Simulation summary

At the DFT-r2SCAN level, the Ni$_5$Mn(100) surface (Cmmm) (film 7.0 angstroms in thickness) shows a net moment of 1.29 μB/atom.